Calculated properties

Ti4AuZn [P4/mmm]
functional: PET-OMat-S (machine-learned potential)
arithmetic mean of the Voigt and Reuss shear moduli: 53.24 GPa
VRH Young's modulus: 138.3 GPa
elastic stiffness constant C11: 178.1 GPa
elastic stiffness constant C12: 62.50 GPa
elastic stiffness constant C13: 99.23 GPa
elastic stiffness constant C33: 150.8 GPa

Al2Se5 [I4/m]
functional: PBEsol
elastic stiffness constant C33: 100.3 GPa
elastic stiffness constant C44: 20.00 GPa
polycrystalline Poisson's ratio ν (Hill average): 0.159
isotropic aggregate VP: 3.624 km/s
shear sound speed (polycrystalline): 2.307 km/s
θD^el: 263.0 K

Au2Ga2SSe3 [C2]
functional: PBEsol
average nearest-neighbor distance around Ga (CN = 4): 2.411 angstrom

Nb3Se2 [R-3m]
functional: PET-OMat-S (machine-learned potential)
remark: without LO-TO splitting
ω_max(Γ): 231 cm-1